Simulation summary

r2SCAN run on Hf replacing Zn near the interface of an amorphous HfO2 layer on amorphous InGaZn4O7, 0.2 Å from interface 1 in a-HfO2, coordinated by 4 O (remark: one site in one model; shallow levels aren't counted) finished: only stable charge state within the gap of amorphous InGaZn4O7 = 2 e
r2SCAN run on Sn replacing Zn near the interface of an amorphous Al2O3 layer on amorphous InGaZn4O7, 3.7 Å from interface 2 in a-InGaZn4O7, coordinated by 5 O (remark: one site in one model; shallow levels aren't counted) finished: only stable charge state within the gap of amorphous InGaZn4O7 = 2 e